Calculated properties

crystal; system; theory; remark; magnetic moment per dopant [μB]; magnetic moment on W [μB]; magnetic moment on W's neighbors [μB]
rhombohedral (R3m) InGaZnO₄ in which 4% of the In is replaced by W ([W] = 4.9×10²⁰ cm⁻³); Ga–Zn layer-segregated crystal, periodically repeated neutral dopant, fixed undoped r2SCAN cell, 3m-symmetric site, no spin–orbit coupling; DFT (r2SCAN); "not checked against measurements; dopant states pin the Fermi level, so the carrier count is an estimate"; 2.21; 1.71; 0.01